Computed values

Within hybrid DFT (HSE06), BP3N6 (P1) is found to have a computed smallest direct gap of 5.45 eV.

tetragonal MnPtAs (P4/nmm) was studied in DFT (r2SCAN), where its density equals 10.88 g/cm^3, its formation energy ΔE<sub>cp</sub> relative to the most competing phases equals 311 meV atom⁻¹, its crystal binding energy relative to isolated atoms equals 4.25 eV/atom and its DOS at the Fermi level equals 0.37 per eV per atom.

Within DFT (r2SCAN), hexagonal NbVNi<sub>2</sub>Sn<sub>2</sub> (P6<sub>3</sub>/mmc) is found to have a maximum magnetic moment on an individual atom of 1.95 μ_B, a μ<sub>0M</sub> of 0.26 T, a magnitude of the spin polarization at the Fermi level of 35 % and a magnetic energy difference ΔE = E<sub>other</sub> − E<sub>FM</sub> (lowest-energy other order) of 72 meV per magnetic atom.

Within r²SCAN+U fit to orders, Monte Carlo, RbCo2F7 (P2/c) (transition: Néel) is found to have a Néel point from a spin-model fit to magnetic orders of 265 K.

Within hybrid DFT (HSE06), tetragonal ordered Rb<sub>0.5</sub>Na<sub>1.5</sub>O (P4/nmm) is found to have a computed electronic band gap of 3.34 eV.

Ba7O2(O2)5 (I4mm) was studied in DFT (r2SCAN), where its density equals 5.58 g/cm^3 and its crystal binding energy relative to isolated atoms equals 4.75 eV/atom.

rhombohedral YGaTe<sub>2</sub> (R-3m) was studied in hybrid DFT (HSE06), where its computed electronic band gap equals 0.24 eV.

Within HSEsol, Cs2NaP7 (Cm) is found to have a mean atomic volume of 38.6 Å³ per atom.

Within r²SCAN+rVV10, tetragonal ZrO<sub>2</sub> (P4/n) is found to have a density of 6.28 g/cm^3, a formation energy ΔE<sub>cp</sub> relative to the most competing phases of 36 meV atom⁻¹ and a crystal binding energy relative to isolated atoms of 7.66 eV/atom. Experimentally, ZrO2 (phase not stated) has a density of 5.68 g/cm³ (powder, 298 K) and a cohesive energy of 7.573 eV per atom (heats of formation).

tetragonal ScPdZnSi<sub>2</sub> (I-4m2) was studied in DFT (r2SCAN), where its density equals 5.75 g/cm^3, its formation energy ΔE<sub>cp</sub> relative to the most competing phases equals 12 meV atom⁻¹, its crystal binding energy relative to isolated atoms equals 4.44 eV/atom and its DOS at the Fermi level equals 0.22 per eV per atom.

Within DFT (r2SCAN), cubic U<sub>4</sub>Re<sub>7</sub>Si<sub>6</sub> (Im-3m) is found to have an enthalpy of formation of -0.48 eV/atom.

L11 CoPt was studied in DFT (PBE), where its net magnetization equals 1.08 μB/atom. When CoPt (L1_0, P4/mmm) is measured, the saturation moment per atom is 0.95 μB (sample only partially ordered, neutron diffraction).

NiCrVO5 (C2/c) was studied in r²SCAN+U, where its density equals 4.28 g/cm^3 and its formation energy ΔE<sub>cp</sub> relative to the most competing phases equals 43 meV atom⁻¹.

Within r²SCAN0, Cs2SiF6 (Fm-3m) is found to have a computed smallest direct gap of 10.69 eV, a density of 3.90 g/cm^3 and a formation energy ΔE<sub>cp</sub> relative to the most competing phases of -90 meV atom⁻¹.

Within DFT (r2SCAN), monoclinic KNaCoFe<sub>2</sub>O<sub>5</sub> (P2<sub>1</sub>) is found to have a computed electronic band gap of 1.14 eV.

Within DFT (PBE), Ba3VTe4Br (I4/mcm) is found to have a mean atomic volume of 36.7 Å³ per atom.

monoclinic FeGaO(PO<sub>4</sub>) (C2/m) was studied in DFT (r2SCAN), where its mean atomic volume equals 12.0 Å³ per atom.

hexagonal VO (P6<sub>3</sub>/mmc) was studied in PBE+U, where its enthalpy of formation equals -2.04 eV/atom. In the lab, VO (face-centred cubic, Fm-3m) shows a formation enthalpy of -431.8 kJ/mol (298 K).

Within DFT (r2SCAN), B1 KI is found to have a density of 3.09 g/cm^3 and a crystal binding energy relative to isolated atoms of 2.76 eV/atom. In experiments on KI (Fm-3m), the density is 3.13 g/cm³ (cubic, specific gravity) and the cohesive energy is 125.1 kcal/mol.

Within hybrid DFT (HSE06), Li3Lu3Te2O12 (P1) is found to have a computed smallest direct gap of 5.42 eV and a density of 7.02 g/cm^3.

Within DFT (PBE), rhombohedral Co<sub>3</sub>MnO<sub>6</sub> (R3) is found to have a mean atomic volume of 8.9 Å³ per atom.

Within DFT (r2SCAN), colquiriite-type LiCaCrF<sub>6</sub> is found to have an enthalpy of formation of -3.53 eV/atom.

Within r²SCAN+U, Mn2TiO2F4 (P42nm) is found to have a maximum magnetic moment on an individual atom of 4.23 μ_B, a μ<sub>0M</sub> of 0.00 T and a magnetic energy difference ΔE = E<sub>other</sub> − E<sub>FM</sub> (lowest-energy other order) of -17 meV per magnetic atom.

hexagonal RbEuGdF<sub>6</sub> (P-6) was studied in DFT (PBE), where its density equals 6.07 g/cm^3, its formation energy ΔE<sub>cp</sub> relative to the most competing phases equals 11 meV atom⁻¹ and its crystal binding energy relative to isolated atoms equals 5.15 eV/atom.